[HSE06] Sr4GaSi3 (space group Pmm2), Pb substituting for Ga, 1 in 4: substitution energy = 0.01 eV
[optB88-vdW] SrMg2Rh2 (space group P4/mbm): density of states within about 0.2 eV of the Fermi level = 0.329 states/eV per atom
[GGA-PBEsol] FePt5(110) surface (space group P4/mmm, No. 123), 7.7 Å thick: mean distance to the nearest neighbour = 2.648 Å, distance between the film's outermost nuclei = 5.778 Å, shortest distance between two atoms = 2.558 Å
[GGA-PBEsol] RuIr4(10-11) surface (space group R-3m, No. 166), 9.3 Å thick: surface energy = 3.31 J/m²
[GGA-PBEsol] FrCoF3 (space group P63/mmc), neutral Co vacancy, 30-atom cell, from the pure elements: defect formation energy = -0.28 eV
[PET-OMat-S (machine-learned potential)] Ni2HfGe2 (space group I4/mmm, No. 139), neutral nickel-site vacancy (V_Ni), 25-site supercell, all Δμ = 0 relative to the elemental phases: defect formation energy = 0.28 eV
[r²SCAN] ordered Hf0.25Zr0.5Ti0.25N(11-20) surface (space group P-6m2, No. 187), 7.7 Å thick: surface energy = 2.56 J/m²
[B1WC] Sr2NbN3 (space group C2/c, No. 15), hafnium replacing niobium (Hf_Nb), 1 out of 4: calculated widest gap near the Fermi level = 2.158 eV, calculated gap between filled and empty levels = 1.119 eV, net spin moment of the cell = 1 μB, largest spin moment on one atom = 0.452 μB